Simulation summary

r²SCAN run on amorphous InGaZnO4 (cooled at 3 K/ps), Zn atom (bonded to 4 O at 1.90 to 2.12 Å), defect-free, quenched sample 7 (remark: such values missed their lab check; a learned potential made the glass) finished: C_Q (e²qQ/h) of ⁶⁷Zn = 23.2 MHz, asymmetry parameter η of the electric field gradient tensor = 0.57